ordered Mg0.5Cd0.5Se [#33]
functional: HSEsol
volume: 26.9 Å³/atom

Ca14HgZnO16 [#123]
functional: HSE06
volume: 13.6 Å³/atom

ScInO3 [#185]
functional: HSE06
volume: 12.6 Å³/atom

ordered GaSb0.25As0.75 [#215]
functional: r²SCAN+rVV10
volume: 23.9 Å³/atom

Bi3InS6 [#160]
functional: HSE06+D3
volume: 23.8 Å³/atom

Cu2GeSe2S [Imm2]
functional: r2SCAN
volume: 20.4 Å³/atom

Ba2Cu2ZrS5 [#12]
functional: HSE06
volume: 22.4 Å³/atom

Ir2TiAl [#139]
functional: r2SCAN
volume: 14.3 Å³/atom

BaSrZr2O6 [#107]
functional: HSE06
volume: 14.5 Å³/atom

MnPd7Ge2 [#139]
functional: r2SCAN
volume: 15.8 Å³/atom

BaRhBi2 [Cmcm]
functional: PBEsol
volume: 29.1 Å³/atom

MgBe2Se3 [#36]
functional: HSEsol
volume: 19.4 Å³/atom

ordered Mg0.25Cd0.75Se [#121]
functional: HSE06
volume: 28.2 Å³/atom

LiSiB [#216]
functional: r²SCAN+rVV10
volume: 10.3 Å³/atom

ZnInAsTe [#160]
functional: r²SCANh
volume: 28.4 Å³/atom

ordered Ba0.5Sr0.5O [#166]
functional: r²SCAN+rVV10
volume: 18.9 Å³/atom